Si-I, interstitial Y, charge +2, spin 1/2, about C3v symmetry, nucleus: Si with 4 Si at 2.35 to 2.36 Å, 4.55 Å from the atom with the most spin, mean of 3 alike by r²SCAN on HSE06 geometries (remark: the isotropic part lacks core polarization) → isotropic ²⁹Si hyperfine coupling a -21.0 MHz, axial ²⁹Si hyperfine coupling b (A∥ = a + 2b) -0.28 MHz
Cu [Fm-3m, #225], cleavage fracture on a (100) plane decorated with Sn_Cu substitutional defects, Sn coverage 3.92 atoms nm⁻² or 1 per 4 primitive 1×1 cells, no net cell charge, cleavage through a 1.79 Å interlayer gap by RPBE on rescaled r²SCAN geometries (remark: the same calculation in r2SCAN missed its lab check) → change in the relaxed work of separation per Sn atom (its segregation energy from the crystal to the new surface, negative if it embrittles) -1.18 eV, relative change in the relaxed work of separation (from the pure crystal's) -28.1 %
the reaction RuO(dmbd)* → RuO* + dmbd* on Ru(0001), dmbd: 2,3-dimethylbutadiene by RPBE//rev-vdW-DF2 (remark: the barrier may be too low, as DFT didn't follow the whole path; DFT didn't follow the whole path; an earlier saddle may be higher) → activation barrier from the adsorbed reactant 1.47 eV
gas-phase reaction MoH2Cp2 + Si(OH)4 → MoH2(OSi(OH)3)Cp + CpH, second reactant: a molecular model of a silanol, in a model with no Si-H; surface modeled: silica by ωB97X-D3(BJ) → Mo-O distance (new bond in the first product) 1.85 Å, Mo-O Mayer bond order (new bond in the first product) 0.88, Hirshfeld charge on the Mo in the first product 0.51 e, H-C distance (new bond in the second product) 1.11 Å, H-C Mayer bond order (new bond in the second product) 0.92
pristine (110) facet of Mo, ordered monolayer of the amine C10H6F17N (R-NH2 → RNH2*, R = 1H,1H,2H,2H-perfluorodecyl), packing density 2.38 molecules/nm², 1 per supercell by optB88-vdW on rev-vdW-DF2 geometries (remark: not checked against measurements; noisy by about 0.05 eV) → work function of the uncoated surface 4.85 eV
SiO2 on the polar faces of GaN, Si atom (bonded to 4 O at 1.59 to 1.76 Å; 1.8 Å from the defect's centre; 4.3 Å into the amorphous SiO2 from the interface at the Ga face (0001) of GaN) at an O vacancy (charge +2; 4.4 Å into the amorphous SiO2 from the interface at the Ga face (0001) of GaN) in a stack by HSE06 (remark: one small model of the interface; includes a wider rearrangement of the stack; atoms move off their sites; the defect has rebonded away from its first site) → intrinsic-atomic-orbital (IAO) charge of Si (ground state) 1.85 e
amorphous TiO2 with 4.1 OH per nm², reaction O-H* + MoO2Cl2 → O-MoO2Cl* + HCl at a full inhibitor layer of 3-hexyne (bound by hexyne + H* → C6H11*; 2.7 per nm²), less one molecule per cell,, 1.46 nm² cell by r²SCAN+rVV10 (remark: an unconfirmed saddle; one patch of a glass that a learned potential made) → Bader charge of the reacting H atom at the transition state 0.46 e, Bader charge of the reacting Mo atom at the transition state 2.60 e, Bader charge of the reacting Cl atom at the transition state -0.51 e
4H-SiC [P63mc], Cr on Si's site, 4H polytype, charge -1, spin 3/2, on the quasi-cubic site of Si, about Cs symmetry, nucleus: Cr with 4 C at 2.00 to 2.03 Å, part of the defect and with the most spin by r²SCAN on HSE06 geometries → net spin on the atom (in its Voronoi cell) 2.706 electrons
monoclinic HfO2 [P21/c], interstitial H, charge +1 by r2SCAN (remark: such values missed their lab check, which had only other elements; the frozen core may make Hf's shifts 10 to 20% too large) → initial-state Hf 4f binding-energy shift from the perfect crystal (one atom 2.3 Å from the defect's centre) 0.36 eV, initial-state Hf 4f binding-energy shift from the perfect crystal (one atom 2.6 Å from the defect's centre) 0.34 eV, initial-state Hf 4f binding-energy shift from the perfect crystal (one atom 2.7 Å from the defect's centre) 0.41 eV, initial-state Hf 4f binding-energy shift from the perfect crystal (one atom 2.9 Å from the defect's centre) 0.20 eV, initial-state Hf 4f binding-energy shift from the perfect crystal (mean over 2 atoms 3.0 Å from the defect's centre) 0.17 eV
amorphous In2O3, In atom (neighbours O at 2.06, 2.11, 2.15, 2.21, 2.21 and 2.57 Å; nearest metal In at 3.20 Å; 2.77 Å from the defect) at interstitial H (charge +1; as a hydroxyl; nearest metals In at 2.6 Å, In at 2.6 Å, In at 2.8 Å, In at 2.8 Å and In at 3.5 Å) by r2SCAN (remark: not checked against measurements; a learned potential made the glass; without the cell's charged background, about 0.2 eV higher per unit of positive charge; with the core hole its sign may differ) → initial-state In 1s binding-energy shift (relative to its element's mean in the defect-free film) 0.05 eV, initial-state In 1s binding-energy shift (relative to the same atom without the defect) 0.33 eV
gas-phase dissociative electron attachment e⁻ + AlF3(OMe2) → AlF2(OMe2) + F⁻ by CCSD(T)//ωB97X-D3(BJ) (remark: not checked against measurements) → thermochemical threshold energy at 0 K 3.85 eV
free-standing (0001) film of 10 cation layers cut from layered hexagonal (P63/mmc) ZnO, orientation given in the axes of a 3.4 × 3.4 × 4.4 Å cell, both faces clean by r²SCAN+rVV10 (remark: this method missed its lab check) → change from the bulk in the spacing between cation layers 1 and 2 (counted from the surface, mean of both faces) -2.2 %, change from the bulk in the spacing between cation layers 2 and 3 (counted from the surface, mean of both faces) 0.4 %, change from the bulk in the spacing between cation layers 3 and 4 (counted from the surface, mean of both faces) -0.2 %, change from the bulk in the spacing between cation layers 4 and 5 (counted from the surface, mean of both faces) -0.2 %, change from the bulk in the spacing between cation layers 5 and 6 (counted from the surface, mean of both faces) -0.2 %
Ni7Lu3B2 [P63/mmc, #194], crystal structure from r2SCAN by PBEsol + Boltzmann transport with a constant mean free path (remark: not checked against measurements) → transverse orbital magnetoresistance Δρ/ρ (averaged over three axes, with field times mean free path at 100 T nm) 2.6 %, transverse orbital magnetoresistance Δρ/ρ (averaged over three axes, with field times mean free path at 1000 T nm) 55 %, longitudinal orbital magnetoresistance Δρ/ρ (averaged over three axes, with field times mean free path at 100 T nm) 1.1 %, longitudinal orbital magnetoresistance Δρ/ρ (averaged over three axes, with field times mean free path at 1000 T nm) 19 %
the gas-phase dissociative ionization e⁻ + Ru(MeCp)(NH2) → Ru(NH2) + MeCp⁺ + 2 e⁻ by ωB97M-V//ωB97X-D3(BJ) (remark: not checked against measurements; a ground state's spin is unsure) → thermochemical threshold energy at 0 K 12.38 eV
Ir [Fm-3m, #225], S interstitial migration, at 1 bar S2, assuming a dilute solution and no compound formation by RPBE + harmonic transition-state theory on rescaled r²SCAN geometries and vibrations (remark: not checked against measurements; the small cell strains the interstitial, raising its energy; the small cell strains the saddle, raising its energy) → log10 of the permeability in atoms/(m s) (100 °C) -66.6, log10 of the permeability in atoms/(m s) (400 °C) -29.3, log10 of the permeability in atoms/(m s) (800 °C) -11.9
gaseous Mo(CO)2(PMe3), name: dicarbonyl(trimethylphosphine)molybdenum by ωB97M-V//ωB97X-D3(BJ) → Mo 4d share of the orbital emptied by vertical ionization 74 %, C 2p share of the orbital emptied by vertical ionization 11 %, O 2p share of the orbital emptied by vertical ionization 11 %, root-mean-square radius of the orbital emptied by vertical ionization 1.7 Å
cluster of 4 Sb atoms on the bare (0001) surface of α-Al2O3, best structure from the search, no reaction with the substrate by PBEsol (remark: the same calculation in r2SCAN+rVV10 missed its lab check) → binding energy per atom against isolated adatoms (positive if bound) 1.62 eV, energy to detach one atom as an isolated adatom 2.25 eV, binding energy per atom against free atoms (positive if bound) 2.79 eV, energy to split into adsorbed clusters of 2 and 2 atoms 1.76 eV
amorphous indium gallium oxide with an atomic In:Ga ratio of 1:5, Ga atom (neighbours O at 1.84, 1.88 and 1.88 Å; nearest metal Ga at 2.80 Å; 1.82 Å from the defect) with the most spin in its sphere at an O vacancy (charge +1; the missing O was bonded to 1 In and 2 Ga; nearest metals Ga at 1.8 Å, Ga at 2.0 Å, In at 2.1 Å, Ga at 3.6 Å and Ga at 3.6 Å) by r2SCAN (remark: a learned potential made the glass; this form is never the stable one in HSE06) → net s spin on the atom (in its PAW sphere) 0.096 electrons, net p spin on the atom (in its PAW sphere) 0.099 electrons, net d spin on the atom (in its PAW sphere) 0.006 electrons
beta-Ga2O3 [C2/m], C on O's site next to interstitial H, charge 0, spin 1/2, on the O site with 3 Ga at a mean 1.91 Å, about Cs symmetry, nucleus: O with 4 Ga at 1.87 to 2.09 Å, 2.87 Å from the atom with the most spin, mean of 2 alike by HSE06 (remark: this charge is never the stable one) → net p spin on the atom (in its PAW sphere) 0.023 electrons
gaseous YOF, name: fluorooxoyttrium by ωB97X-D3(BJ) → zero-point energy 0.098 eV
amorphous 2:1:1 indium-gallium-zinc oxide, O atom (neighbours Ga at 1.89 Å (which has 4 O), In at 2.07 Å (4 O), In at 2.30 Å (6 O); 2.07 Å from the defect) at an O vacancy (charge +2; the missing O was bonded to 4 In; nearest metals In at 2.1 Å, In at 2.2 Å, In at 2.6 Å, In at 2.9 Å and In at 3.5 Å) by LAK on r²SCAN geometries (remark: such values missed their lab check; a learned potential made the glass) → quadrupole coupling C_Q of ¹⁷O 5.99 MHz, field-gradient asymmetry η 0.46
aqueous half-reaction [Cu(C2O4)(H2O)4] + e⁻ ⇌ [Cu(C2O4)(H2O)]⁻ + 3 H2O, ligand, in any protonation state: oxalate by PBE0-D3(BJ)/SMD//B3LYP-D4 with 12 explicit outer waters (remark: the method's mean absolute error on like measurements is 0.19 V) → standard reduction potential vs SHE -0.05 V
molecule of O2 occupying an interstice in an amorphous oxide of Ga and Zn in the atomic ratio 1:1, cavity-adjacent position occupied in the 0 charge state by spin-triplet O2, with a 2.39 Å Zn–O bond and the second O uncoordinated by metal by HSE06 (relaxed in HSE06) (remark: a learned potential made the glass; not checked against measurements, and a related check on crystals missed; one site in one model) → transition level below conduction band (0/-2) 1.11 eV, transition level below conduction band (0/-1) 1.00 eV, transition level below conduction band (-1/-2) 1.22 eV
O vacancy with added 2 H near the interface of Si4O5N2 on Si(001), d_int = 0.3 Å (in a-Si4O5N2, from interface #1) by r2SCAN (remark: one site in one model; not checked against measurements) → binding energy (positive if bound) relative to 2 free H atoms (charge 0 before and after) 5.23 eV, binding energy (positive if bound) relative to 2 free H atoms (Fermi level at the VBM of Si) 5.23 eV, binding energy (positive if bound) relative to 2 free H atoms (Fermi level at mid-gap of Si) 5.23 eV, binding energy (positive if bound) relative to 2 free H atoms (Fermi level at the CBM of Si) 5.23 eV
IrCl(CO)3* + H* → Ir(CO)3* + HCl* on the Si-terminated IrSi(011) surface (b < a < c) by optB88-vdW//rev-vdW-DF2 (remark: the same calculation in rev-vdW-DF2 missed its lab check; the barrier may be too low, as DFT didn't follow the whole path; a much lower path may exist) → activation barrier from the separately adsorbed reactants 1.33 eV
polar orthorhombic (Pca21) HfO2 with La on 6.25% of the cation sites and Mo on 3.12% of the cation sites, stress-free, one quasi-random Hf29La2MoO64 cell, uniform polarization reversal with oxygen crossing the cation planes, through Pbcm by r2SCAN (remark: not checked against measurements) → switching barrier 163.6 meV per formula unit, energy of the reversed state relative to the start, with the dopants left in place 5.4 meV per formula unit, spontaneous polarization (half the charge switched along c) 69.8 μC/cm²
a-InGaZnO4 (low density, 5.53 g/cc), In atom (with a share of the trapped electrons; neighbours O at 2.16, 2.23, 2.28 and 2.42 Å; nearest metal In at 2.86 Å; 3.99 Å from the defect) at interstitial H (charge -1; as a hydroxyl; nearest metals Zn at 2.5 Å, Zn at 2.5 Å, In at 2.6 Å, Ga at 2.7 Å and Ga at 2.9 Å) by r²SCAN ΔSCF (remark: not checked against measurements; a learned potential made the glass; metals trap two of the electrons, and in HSE06 such forms are almost never as stable as charge +1; without the cell's charged background, about 0.2 eV higher per unit of positive charge) → core-level In 3d binding-energy shift (relative to its element's mean in the defect-free film) 0.09 eV
HfO2 (Pbcn, SG 60) with titanium at 6.25% of cation sites, -2% biaxial strain relative to the polar phase's (001) plane, lowest-energy orientation for this phase, one Hf30Ti2O64 SQS cell by PBEsol (remark: not checked against measurements) → energy relative to the polar Pca21 film 8.6 meV per formula unit
gaseous Si(OMe)2(OiPr), name: isopropoxodimethoxosilicon by binary-encounter-Bethe (BEB) theory on Hartree-Fock orbitals with an ωB97M-V threshold (remark: not checked against measurements) → peak total electron-impact ionization cross section 20.2 Å², electron energy at the peak of the ionization cross section 82 eV
SiBr4 on clean Ge(100)-p(2×2) with buckled dimers, coverage 0.78 per nm², reacted: split into SiBr3 (on Ge) and Br (on Ge), 1 Br-Si bond opened by ωB97M-V//r²SCAN+rVV10 (remark: the same calculation in r2SCAN+rVV10 missed its lab check; other products may be lower) → reactive adsorption energy from the gas (negative if exothermic) -2.37 eV
Rh(Me-amd)(CO)2 adsorbed on Si-terminated MnP-type RhSi(011) (axes b < a < c), Me-amd: N,N'-dimethylacetamidinate by rev-vdW-DF2 (remark: some starts fell apart, so it may be short-lived) → shortest bond from adsorbate Rh to surface Si 2.41 Å, shortest bond from adsorbate Rh to surface Rh 2.76 Å, shortest bond from adsorbate N to surface Si 1.81 Å, shortest bond from adsorbate C to surface Rh 2.07 Å, longest C-N bond length within the adsorbate 1.47 Å, C-C bond length within the adsorbate 1.51 Å
the reaction CHCN* → CH* + CN* on Al-terminated RuAl(100) by r²SCAN+rVV10//rev-vdW-DF2 (remark: not checked against measurements) → reaction energy (each species adsorbed separately) 1.12 eV